According to DFT-r2SCAN, the (010) face of lithium strontium arsenide (LiSrAs) [Pnma] (9.0-Å-thick slab) has a specific surface energy of 0.73 J/m2.
According to EAM (force field), the (010) surface of TiTa2Mo [Immm] (4.6 Å film) has a specific surface energy of 1.86 J/m2.
At the r2SCAN+SOC level, a (010)-oriented HgZn4S2Te3 surface [Cm] (4.1-Å-thick slab) (remark: doubtful: it includes the strain energy of another functional's geometry) shows a specific surface energy of 0.22 J/m2.
According to PET-OMat-S (machine-learned potential), the (010) face of barium yttrium copper selenide (BaYCuSe3) [P21/m] (8.2-Å-thick slab) has a specific surface energy of 0.52 J/m2.
According to DFT-PBEsol, the (010) face of magnesium zinc telluride (MgZnTe2) [Pna21] (4.4-Å-thick slab) has a specific surface energy of 0.28 J/m2.
At the r2SCAN+D3(BJ) level, the (010) surface of Cs2PdAuO4 [Amm2] (10.4 Å film) shows a specific surface energy of 0.26 J/m2.
According to r2SCAN+rVV10, the (10-10) surface of CoPdSb2 [P-3m1] (17.1 Å film) has a specific surface energy of 1.17 J/m2.
At the PET-OMAD-S (machine-learned potential) level, the (001) face of PtPd4Cu4 intermetallic [I4/mmm] (7.4-Å-thick slab) shows a specific surface energy of 1.80 J/m2.
At the DFT-PBEsol level, a (110)-oriented MgAgAs-type ErNiSb surface (6.6-Å-thick slab) shows a specific surface energy of 1.31 J/m2.
According to DFT-r2SCAN, the (001) face of VCr2Pt8 intermetallic [Immm] (17.3-Å-thick slab) has a specific surface energy of 2.05 J/m2.
At the DFT-r2SCAN level, a (001)-oriented CaIrInGa2Al surface [Pmma] (14.2-Å-thick slab) shows a specific surface energy of 1.06 J/m2.
According to HISS, the (11-20) face of CoNiSn4 intermetallic [R-3m] (8.7-Å-thick slab) (remark: doubtful: it includes the strain energy of another functional's geometry) has a specific surface energy of 0.97 J/m2.
According to WC, the (001) face of aluminum molybdenum oxide (Al2MoO6) [P42/mnm] (12.9-Å-thick slab) (remark: doubtful: it includes the strain energy of another functional's geometry) has a specific surface energy of 1.65 J/m2.
At the DFT-PBEsol level, the (001) face of Pd3AuSn intermetallic [C2/c] (6.9-Å-thick slab) shows a specific surface energy of 1.23 J/m2.
According to DFT (LDA), the (110) face of ruthenium rhodium aluminum silicide (RuRhAlSi) [F-43m] (6.2-Å-thick slab) (remark: doubtful: it includes the strain energy of another functional's geometry) has a specific surface energy of 2.03 J/m2.
At the PET-OMat-S (machine-learned potential) level, the (100) face of barium thorium sulfide (Ba2ThS6) [P42/nmc] (8.2-Å-thick slab) shows a specific surface energy of 0.42 J/m2.
At the DFT-PBEsol level, the (0001) surface of trigonal Te [P3121] (7.9 Å film) shows a specific surface energy of 0.74 J/m2.
According to HSE03, the (100) surface of HfTiB4 [I-4m2] (8.0 Å film) (remark: doubtful: it includes the strain energy of another functional's geometry) has a specific surface energy of 3.91 J/m2.
At the DFT-r2SCAN level, the (100) surface of HfFeGe [I4/mmm] (7.5 Å film) (remark: doubtful: it includes the strain energy of another functional's geometry) shows a specific surface energy of 2.43 J/m2.
At the DFT-PBEsol level, the (110) face of Dy2CuGa intermetallic [P4/mmm] (4.9-Å-thick slab) (remark: not the ground state) shows a specific surface energy of 0.97 J/m2.
According to DFT-r2SCAN, the (11-20) surface of RbBrF6 [R-3m] (7.8 Å film) has a specific surface energy of 0.09 J/m2.
According to PET-MAD-S 1.6 (machine-learned potential), the (001) surface of SnN2 [Pa-3] (12.7 Å film) has a specific surface energy of 1.38 J/m2.
At the PET-OMat-S (machine-learned potential) level, the (110) face of TiRhCuSn intermetallic [F-43m] (6.6-Å-thick slab) shows a specific surface energy of 1.28 J/m2.
According to DFT (LDA), the (001) surface of Ir2RhAl8 [Immm] (17.1 Å film) (remark: doubtful: it includes the strain energy of another functional's geometry) has a specific surface energy of 2.04 J/m2.
At the DFT (LDA) level, the (110) face of HfNbMn2 intermetallic [Fm-3m] (8.7-Å-thick slab) (remark: doubtful: it includes the strain energy of another functional's geometry) shows a specific surface energy of 2.81 J/m2.
According to SevenNet-l3i5 (machine-learned potential), the (010) surface of Bi2InS4Cl [C2/m] (5.8 Å film) has a specific surface energy of 0.48 J/m2.
At the DFT-HSE06 level, the (010) face of IrCo2Cu2Al5 intermetallic [C2/m] (4.0-Å-thick slab) (remark: doubtful: it includes the strain energy of another functional's geometry) shows a specific surface energy of 1.74 J/m2.
According to EAM (force field), the (110) face of Zr3Ti2Ag intermetallic [P4/mmm] (8.7-Å-thick slab) has a specific surface energy of 1.47 J/m2.
At the r2SCAN+rVV10 level, a (110)-oriented cubic Cs2AgFeCl6 surface (14.3-Å-thick slab) (remark: not the ground state; doubtful: it includes the strain energy of another functional's geometry) shows a specific surface energy of 0.33 J/m2.
According to DFT-r2SCAN, the (010) face of barium strontium iron oxide (BaSr2FeO5) [Immm] (8.8-Å-thick slab) has a specific surface energy of 1.32 J/m2.
According to DFT-r2SCAN, the (10-10) surface of Ti2RuAl3 [P63/mmc] (4.4 Å film) has a specific surface energy of 1.72 J/m2.
At the DFT-r2SCAN level, the (11-20) face of SrIrNiZn intermetallic [R3m] (8.4-Å-thick slab) shows a specific surface energy of 1.41 J/m2.